First-principles data

[PBE0-D3(BJ)//ωB97X-D3(BJ)] the gas-phase dissociation BMe2F → BMeF + CH3 (remark: not checked against measurements): dissociation energy at 0 K = 4.40 eV
[PBEsol ΔSCF on r²SCAN+rVV10 geometries] (0001) face of beta-Si3N4 bearing 6.0 NH2 and 6.0 NH species per square nanometre, C atom (bonded to O and 2 C, and to N of the surface) of intact adsorbed hexafluoroacetylacetone (enol), adsorption density 0.67 nm⁻² (remark: its lab check passed, but had no case like this; at best metastable, as a reacted form is lower): C 1s BE (vs. E_vac of the adsorbate-free surface, one-point calibration to experiment) = 291.94 eV
[rev-vdW-DF2] atomic Ru adsorbed on Al-terminated RuAl(100) precovered with 7.4 Al per nm², 1.07 nm² surface supercell: q_ads (Bader) = -2.85 e, work function change upon adsorption, ΔΦ = 0.05 eV, upper end of the adsorbate's harmonic vibrational spectrum = 177 cm-1
[r²SCAN] Σ53 (950)[001] symmetric tilt grain boundary in bcc Ta (remark: may depend on the cell's size): smallest distance between two Ta atoms = 2.59 Å
[HSE06 on r²SCAN+rVV10 geometries] rutile TiO2 with 2 Al for Ti and 1 O vacancy in 16 formula units, lowest arrangement found, (001) film at -2% biaxial strain, space group Fmm2 (remark: not checked against measurements; the rutile cell can't hold a distortion that may lower it): calculated energy band gap = 3.56 eV
[RPBE//r²SCAN+rVV10] solid cobalt [P63/mmc], etch reaction Co(s) + 3 CO(g) → Co(CO)3(g) (remark: only r2SCAN+rVV10 has a lab check's verdict): overall reaction energy, normalised to the number of atoms removed = -0.74 eV
[harmonic transition-state theory on r²SCAN+rVV10//rev-vdW-DF2] surface reaction AlHCl2_ads → AlHCl_ads + Cl_ads on NiAl(110), Al/Ni termination (remark: the same calculation in rev-vdW-DF2 missed its lab check on barriers; no saddle was found on the path): log10 k_fwd (s⁻¹) at 200 °C = 9.1, log10 k_fwd (s⁻¹) at 300 °C = 10.0, log10 k_fwd (s⁻¹) at 400 °C = 10.6, log10 of the reverse rate coefficient in s⁻¹ per surface site at 300 °C, for unit coverages of the reacting species = 13.0, log10 of the reaction probability per gas-surface collision at 300 °C = 0.0
[scalar-relativistic Hartree-Fock] isolated neutral O–Mg diatomic system, ΔE = E_pair − ΣE_atom, lowest electronic state identified (remark: not checked against measurements): potential energy of interaction with the atoms 1.3 Å apart = 4.438 eV, potential energy of interaction with the atoms 1.4 Å apart = 1.816 eV, potential energy of interaction with the atoms 1.5 Å apart = 0.317 eV
[PBEsol ΔSCF on HSE06 geometries] SiO2/Si3N4 (model 2), O atom (bonded to 2 Si at 1.69 to 1.70 Å with an angle of 115°; 2.3 Å from the defect's centre; 2.1 Å into the amorphous Si3N4 from the interface) at a Si dangling bond (backed by three N) (charge 0; spin moment 1 μB; 2.3 Å into the amorphous Si3N4 from the interface) in a stack (remark: atoms' shifts narrowly missed their lab check; one small model of the interface): initial-state part of the defect-induced O 1s BE shift (same atom, with vs. without the defect) = 0.13 eV, final-state component of the O 1s CLS vs. the same atom in the defect-free cell = -0.13 eV
[B3LYP-D4/C-PCM] second intermediate in the aqueous cleavage of the Si-N bond of Si(NHSiH3)3-NH2 (a cluster model of silicon nitride) by HF with H3O⁺, 3 further explicit waters, etchant at 1 mol/L, its parts already together, associative path; at this point: adduct: Si-N bond distance (bond to the leaving group) = 1.971 Å, Si-F bond length (entering group) = 1.733 Å, angle between the newly formed bond and the leaving-group bond = 177 degrees
[r²SCAN+rVV10] C5H5N adsorbed on clean Pt(111), undissociated, 0.94 molecules/nm² (remark: this method missed its lab check): adsorption energy (negative if bound) = -2.09 eV
[HSE06 + Boltzmann transport with a constant mean free path] Pt3Si [Pnma], r2SCAN structure, axes c < a < b (remark: the same calculation in r2SCAN missed its lab check): apparent Hall density at T = 295 K based on the magnitude of the average R_H = 1.67 ×10²² cm⁻³, ratio of Hall mobility to mean free path (in nm) at 295 K = 1.25 cm2/V·s
[r²SCAN + Boltzmann transport with a constant mean free path] YNiIn2 [Cmcm, No. 63], at the r2SCAN equilibrium geometry, lattice constants ordered a < c < b (remark: this method missed its lab check): ordinary low-field Hall coefficient R_H for B ∥ a at 295 K (negative for electrons) = 2.25 ×10⁻¹⁰ m³/C, ordinary Hall coefficient R_0 at 295 K in a weak field parallel to b (negative for electron-like carriers) = 5.44 ×10⁻¹⁰ m³/C, 295 K low-field ordinary Hall coefficient (B along c, electrons negative, holes positive) = 3.09 ×10⁻¹⁰ m³/C, ordinary Hall coefficient R_0 in the weak-field limit at 295 K, averaged over directions (negative for electron-like carriers) = 3.59 ×10⁻¹⁰ m³/C
[r²SCAN] amorphous multicomponent oxide with In, Ga and Zn cations in a mole ratio of 4:2:3, O atom (bonded to 1 In, 1 Ga and 1 Zn; 2.73 Å from the defect) at an O vacancy holding two H (charge +2; as one H on metal and a hydroxyl; the missing O was bonded to 2 In and 2 Ga; nearest metals Ga at 1.8 Å, Ga at 2.2 Å, In at 2.4 Å, In at 2.5 Å and Zn at 3.5 Å) (remark: not checked against measurements; a learned potential made the glass; without the cell's charged background, about 0.2 eV higher per unit of positive charge; with the core hole its sign may differ): initial-state contribution to the O 1s binding energy shift from the average over O atoms in the defect-free film = 0.27 eV, initial-state oxygen 1s core-electron binding energy minus that of the same atom without the defect = 0.55 eV
[B3LYP-D4/C-PCM with no outer waters] [Cu(C3H5NO2S)(H2O)]- (solvent: water), distorted T-shaped, singlet, ligand bound by 1 amine N and 1 thiol S; ligand, in any protonation state: L-cysteinate: d(O–H) of the most positively charged hydrogen = 0.971 Å, ZPVE = 293.9 kJ/mol, copper coordination number (CN) = 3
[PBE0-D3(BJ)//ωB97X-D3(BJ)] the gas-phase dissociative electron attachment e⁻ + ScI → Sc + I⁻ (remark: not checked against measurements; a ground state's spin is unsure): reaction threshold energy from thermochemistry at 0 K = 0.34 eV